Simulation summary

* PdPtTiY (F-43m): optB86b-vdW calculated bandgap energy 0.0 eV